Calculated properties

DFT (PBE) run on monoclinic Ga2Al2N3P (Cm) finished: V/N = 13 A^3/atom
MACE-MPA-0 (machine-learned potential) run on trigonal HfTaMoC3 (P3m1) finished: V/N = 11 A^3/atom